DFT results

Formula & Symmetry & Functional & Atomic volume [Å3/atom] \\
\hline
intermetallic FrRb2Ga9 & I-4m2, tetragonal & r2SCAN & 25.4 \\